Simulation summary

rev-vdW-DF2//r2SCAN+rVV10 run on HNMe2 adsorbed on Si0.5Ge0.5(100)-(2×1), with one Cl on each dimer atom, associative (non-dissociative) adsorption at 0.82 nm⁻² (remark: not checked against measurements; one random arrangement of the alloy; a bond of the surface opens) finished: Ead (negative values indicate attraction to the surface) = -0.55 eV